Calculated properties

[r2SCAN+rVV10] KFrS (#129): first-neighbor distance r(K–S) = 3.13 Å, first-neighbor distance r(Fr–S) = 3.47 Å
[r²SCAN] Rh₄BaP₂ (#136): first-neighbor distance r(Rh–P) = 2.40 Å, first-neighbor distance r(Ba–P) = 3.00 Å
[r²SCAN] Li3LaBi2S6 (C2/m): first-neighbor distance r(Li–S) = 2.58 Å, first-neighbor distance r(Bi–S) = 2.80 Å, first-neighbor distance r(La–S) = 2.88 Å
[r²SCAN] CrRh5P (P4/mmm): first-neighbor distance r(Rh–P) = 2.37 Å, first-neighbor distance r(Cr–Rh) = 2.68 Å, minimum Rh–Rh interatomic distance = 2.68 Å
[r²SCAN] Pd₂₀Y₃Ge₆ (#225): first-neighbor distance r(Pd–Ge) = 2.45 Å, first-neighbor distance r(Y–Pd) = 2.83 Å
[r2SCAN+rVV10] C₁₆H₂₄AgKN₄O₁₂ (#87): first-neighbor distance r(O–H) = 0.98 Å, first-neighbor distance r(C–H) = 1.09 Å, first-neighbor distance r(C–O) = 1.23 Å, first-neighbor distance r(C–N) = 1.36 Å, first-neighbor distance r(Ag–N) = 2.00 Å, first-neighbor distance r(K–O) = 2.97 Å
[r²SCAN] ReIr (P-6m2): first-neighbor distance r(Re–Ir) = 2.70 Å
[r²SCAN] ZnPt₂Ti₃ (#51): first-neighbor distance r(Ti–Pt) = 2.71 Å, minimum Ti–Ti interatomic distance = 2.71 Å, first-neighbor distance r(Ti–Zn) = 2.76 Å
[r²SCAN] lithium hydrogen sulfide (#40): first-neighbor distance r(H–S) = 1.34 Å, first-neighbor distance r(Li–S) = 2.49 Å
[r²SCAN] ordered Rb₁.₅K₀.₅F₃ (#12): minimum F–F interatomic distance = 1.94 Å, first-neighbor distance r(K–F) = 2.61 Å, first-neighbor distance r(Rb–F) = 2.75 Å
[r²SCAN] Ir₅CoHf₆ (#10): first-neighbor distance r(Hf–Ir) = 2.72 Å, first-neighbor distance r(Hf–Co) = 2.82 Å
[r²SCAN] RhNi₂W (#59): minimum Ni–Ni interatomic distance = 2.55 Å, first-neighbor distance r(Ni–Rh) = 2.57 Å, first-neighbor distance r(W–Ni) = 2.57 Å